DFT results

When Cd2 Ge2 P1 Sb3 in C2, No. 5 is calculated with r2SCAN+rVV10, the volume per atom is 28.6 A^3/atom.
We ran r2SCAN+rVV10 on Bi4 In4 K3 in Immm, No. 71 and found that its G-modulus is 6 GPa and its Young's modulus is 18 GPa.
When anorpiment (As2S3) in P-1, No. 2 is calculated with G0W0@r2SCAN (with r2SCAN's spin-orbit coupling added), the calculated min. direct gap (G0W0, incl. SOC) is 3.22 eV and the smallest vertical gap minus band gap by single-shot GW including spin-orbit effects is 0.24 eV.
We ran r2SCAN on the (10-14) surface plane of Ba1 O3 Si1 in R-3m, No. 166 and found that its surface energy σ is 0.50 J m-2.
When Ag4 Ge2 Hg1 S7 in Cc, No. 9 is calculated with HSE06, the formation enthalpy is -0.32 eV/atom.
When Ag1 Er1 Sn1 in P63mc, No. 186 is calculated with r2SCAN+rVV10, the B0 is 85 GPa.
When interstitial Al in Al4 Si1 in I4/m, No. 87 is calculated with r2SCAN (remark: with one Si atom pushed out of its site, with the framework broken), the Al binding energy (one added atom) is -1.57 eV.
We ran r2SCAN on NaBaMn4As4 in Cmmm and found that its minimum anti-site pair energy is 0.14 eV.
We ran r2SCAN on the (10-12) surface of SrCuSb in P63/mmc and found that its surface energy σ is 0.75 J m-2.
We ran r2SCAN+rVV10 on the (30-1) surface plane of Hf2 O1 Zr1 in Cc, No. 9 and found that its surface energy σ is 2.32 J m-2.
We ran HSE06 with spin-orbit coupling on YTa3N6 in P21/m and found that its minimum direct gap minus fundamental gap from HSE06 with spin-orbit coupling is 0.00 eV and its HSE06 band gap reduction due to spin-orbit coupling is 0.00 eV.
We ran r2SCAN on Al4 Ca1 Gd1 in F-43m, No. 216 and found that its magnetization M is 0.00 μ_B/atom.